{"formula": "Cr2Mn2C", "sg": "P4/mmm, #123", "xc": "r²SCAN", "remark": "doubtful: it includes the strain energy of another functional's geometry", "E_form [eV per atom]": 0.44}
{"formula": "Na3ZrF8", "sg": "Cmcm", "xc": "SevenNet-l3i5+D3(BJ) (machine-learned potential)", "E_form [eV per atom]": -2.99}
{"formula": "CdZn3S2Se2", "sg": "P3m1, #156", "xc": "GGA-PBE", "E_form [eV per atom]": -0.72}
{"formula": "NbMoN2", "sg": "P3m1, #156", "xc": "GGA-PBE", "remark": "doubtful: it includes the strain energy of another functional's geometry", "E_form [eV per atom]": -0.43}
{"formula": "NiFe2Co", "sg": "I4/mmm, #139", "xc": "MACE-MPA-0 (machine-learned potential)", "E_form [eV per atom]": 0.01}
{"formula": "CaTlScN2", "sg": "R3m, #160", "xc": "PET-OMat-S (machine-learned potential)", "E_form [eV per atom]": -0.82}
{"formula": "Zr2NbCN2", "sg": "Cm", "case": "Cm order with 67% unlike pairs", "xc": "MACE-MPA-0 (machine-learned potential)", "E_form [eV per atom]": -0.92}
{"formula": "Ga2Al3P2As3", "sg": "R3m", "xc": "MACE-MPA-0+D3(BJ) (machine-learned potential)", "E_form [eV per atom]": -0.43}
{"formula": "Sr2PbNbO6", "sg": "P4/mmm, #123", "xc": "GGA-PBE", "remark": "doubtful: it includes the strain energy of another functional's geometry", "E_form [eV per atom]": -2.34}
{"formula": "InGaPAs", "sg": "Pm, #6", "xc": "GGA-PBE", "remark": "doubtful: it includes the strain energy of another functional's geometry", "E_form [eV per atom]": -0.28}
{"formula": "In3PAsSb", "sg": "Cm, #8", "xc": "r²SCAN", "E_form [eV per atom]": -0.31}
{"formula": "Sn2ZnO3", "sg": "P4mm", "xc": "LDA", "remark": "doubtful: it includes the strain energy of another functional's geometry", "E_form [eV per atom]": -1.39}
{"formula": "Ni3ISn2N", "sg": "R3m, #160", "xc": "MACE-MPA-0 (machine-learned potential)", "E_form [eV per atom]": 0.04}
{"formula": "CoGe", "sg": "Pnma, #62", "xc": "GGA-PBEsol", "E_form [eV per atom]": -0.28}
{"formula": "V2GeSn", "sg": "P3m1, #156", "xc": "GGA-PBE", "E_form [eV per atom]": 0.56}
{"formula": "HfMoCo4", "sg": "F-43m, #216", "xc": "SevenNet-l3i5 (machine-learned potential)", "E_form [eV per atom]": -0.24}
{"formula": "YTlSSe", "sg": "R3m, #160", "xc": "r²SCAN", "remark": "doubtful: it includes the strain energy of another functional's geometry", "E_form [eV per atom]": -1.68}
{"formula": "HfO2", "sg": "C2/m, #12", "xc": "AM05", "remark": "doubtful: it includes the strain energy of another functional's geometry", "E_form [eV per atom]": -3.46, "experiment": "HfO2 (monoclinic, P21/c): formation enthalpy -1113 kJ/mol, or -3.845 eV/atom (298 K)"}
{"formula": "In3GaSe3S", "sg": "P3m1, #156", "xc": "LDA", "E_form [eV per atom]": -0.51}
{"formula": "Pb2ZrSnO6", "sg": "Pmm2, #25", "xc": "r²SCAN", "E_form [eV per atom]": -2.14}
{"formula": "Mn4InAlB4", "sg": "Cmmm, #65", "xc": "PET-OMat-S (machine-learned potential)", "remark": "doubtful: it relaxed to a cell whose proportions differ from the given one's by over 8%", "E_form [eV per atom]": -0.31}
{"formula": "WZ GaAs", "xc": "PBEsol+D3(BJ)", "E_form [eV per atom]": -0.26, "experiment": "GaAs (F-43m): formation enthalpy -17 kcal/mol (298 K)"}
{"formula": "AuAg2Pd3", "sg": "Amm2, #38", "xc": "PET-OMat-S (machine-learned potential)", "E_form [eV per atom]": -0.07}
{"formula": "Ta2W2Se5Te3", "sg": "P3m1, #156", "xc": "rSCAN", "remark": "doubtful: it includes the strain energy of another functional's geometry", "E_form [eV per atom]": -0.56}